r2SCAN meta-GGA run on O vacancy near the o-HfO2(100)/a-Al2O3 interface, o-HfO2, d = 2.8 Å from interface 2, 4 Hf neighbours (remark: one site in one model; shallow levels aren't counted; a nearby site is lower; a lower state of another sort isn't counted) finished: stable charge with the Fermi level at the VBM of orthorhombic HfO2 = 2 e, stable charge with the Fermi level at the CBM of orthorhombic HfO2 = -2 e